First-principles data

HCOOH adsorbed on Cl-terminated Ge(100)-(2×1) with one Cl per dimer atom, intact molecule, surface coverage 0.78 nm^-2 by r2SCAN+rVV10 → d_min(H···Cl) for O-H···Cl hydrogen bonds donated by the adsorbate 2.17 Å, largest change in C-O bond length on adsorption -0.032 Å, largest change in O-H bond length on adsorption 0.012 Å, largest change in C-H bond length on adsorption -0.004 Å